Calculated properties

GeSc2Se2Te2 (space group Imm2) (-0.5% uniaxial strain along [010]) was studied in PBEsol, where its mean atomic volume equals 25.2 A^3/atom.
Within rev-vdW-DF2, PbSi5C5Sn (space group P3m1) (at 4 GPa) (remark: doubtful) is found to have a density of electronic states g(E) within roughly 0.4 eV on either side of the Fermi level of 0.129 states/eV per atom.
Within PBE, ScGeSbTe4 (space group I-4m2, tetragonal) is found to have a mean atomic volume of 31.4 A^3/atom.
Within PBEsol, Al2Cd4AgIr (space group R3m, rhombohedral) is found to have a mean atomic volume of 19.3 A^3/atom.
Ni2CoSi6 (space group Immm, orthorhombic) (+2% uniaxial strain along [100]) was studied in LAK, where its computed energy gap equals 0.00 eV.
Measurements on SbSI (Pnma) find a smallest direct gap of 1.88 eV (paraelectric, along c, 298 K, E parallel to c, absorption edge). Within HSE06@PBE, paraelectric SbSI is found to have a computed direct gap Eg,dir of 2.409 eV.
Within SevenNet-l3i5 (machine-learned potential), TaTiPb2O6 (space group P4/mmm, tetragonal) is found to have a mean atomic volume of 13.2 A^3/atom.
CoAl3 (space group P4/mmm) (+1.6% biaxial strain in the (001) plane) was studied in r2SCAN, where its lowest optical phonon frequency at Γ (imaginary shown as negative) equals 122.6 cm⁻¹.
Within PBE+D3(BJ), WMoS4 (space group P-6m2) is found to have a mass per unit volume of 6.513 g/cm^3, an average distance from each atom to its closest neighbor of 2.403 Å, an a-axis length of 3.151 Å, a unit-cell edge length c of 12.10 Å and a mean S-site bond distance (CN = 3) of 2.403 Å.
Within optB86b-vdW, AlSc2N3 (space group I4/mmm, tetragonal) (+3% uniaxial strain along [110]) is found to have a lowest optical phonon frequency at Γ (imaginary shown as negative) of -160.8 cm⁻¹.
Experimentally, ZnTe (F-43m) has a longitudinal speed of sound of 3.8 km/s (298 K) and a Debye temperature of 223 K (zincblende, from elastic constants, low-temperature limit). zinc-blende ZnTe was studied in Stillinger-Weber (force field), where its longitudinal acoustic velocity (polycrystalline average) equals 3.712 km/s, its transverse elastic wave velocity in the polycrystal equals 1.882 km/s and its θD from the mean sound velocity equals 205.9 K.
CdZn3S2Se2 (space group P3m1) was studied in LDA, where its electron effective mass m* equals 0.08 m0.
Experimentally, unstrained ZnO (P63mc) has a band gap of 3.2 eV (bulk). Within PBE0@PBE, wurtzite ZnO (space group P63mc) (+1% uniaxial strain along [11-20], other dimensions held) is found to have a computed energy gap of 3.26 eV.
karrooite (Ti2MgO5) (space group Cmcm, orthorhombic) (-1% biaxial strain in the (100) plane) was studied in PBEsol, where its strain energy per atom equals 1.884 meV/atom and its avg. in-plane stress (+ = tension) equals -2.620 GPa.
B4As3Sb (space group Cm, monoclinic) (-3% biaxial strain in the (001) plane, other dimensions held) was studied in HSE06@PBE, where its computed direct gap Eg,dir equals 1.940 eV.
Zr2HfSiN4 (space group Pmm2, orthorhombic) was studied in MS2 (remark: doubtful: it includes the strain energy of another functional's geometry), where its formation energy per atom equals -1.25 eV/atom.